B2 LaMg (Pm-3m)
functional: LDA (VWN)
D(E) averaged from about 0.2 eV below to about 0.2 eV above EF: 1.078 states/eV per atom
Fermi-surface average of vF: 3.349 10⁵ m/s

TiWRuC (P-6m2), on the lattice of TiWAlC
functional: LAK
D(E) averaged from about 0.2 eV below to about 0.2 eV above EF: 0.513 states/eV per atom

AuCu3-type ScIn3 (Pm-3m)
functional: PBE
D(E) averaged from about 0.2 eV below to about 0.2 eV above EF: 0.491 states/eV per atom
Fermi-surface average of vF: 6.474 10⁵ m/s

BaAuP (P63/mmc)
functional: LDA
D(E) averaged from about 0.2 eV below to about 0.2 eV above EF: 0.169 states/eV per atom

HfTiNbN3 (I4mm)
functional: vdW-DF-cx
D(E) averaged from about 0.2 eV below to about 0.2 eV above EF: 0.330 states/eV per atom

fluorite-type CoSi2 (Fm-3m), at 10 GPa
functional: PBEsol
D(E) averaged from about 0.2 eV below to about 0.2 eV above EF: 0.321 states/eV per atom
Fermi-surface average of vF: 7.785 10⁵ m/s
orientationally averaged unscreened plasma frequency: 6.651 eV
directionally averaged resistivity–mean free path product: 8.971 10⁻¹⁶ Ω m²
measured: CoSi2 (Fm-3m) at ambient pressure: plasma energy = 5.8 eV (optical)

CdSe (P63/mmc)
functional: PBEsol
D(E) averaged from about 0.2 eV below to about 0.2 eV above EF: 0.028 states/eV per atom
energy difference ΔE with respect to the wurtzite phase: 121.7 meV atom⁻¹

δ′-Ti2N (I41/amd)
functional: revPBE
D(E) averaged from about 0.2 eV below to about 0.2 eV above EF: 0.415 states/eV per atom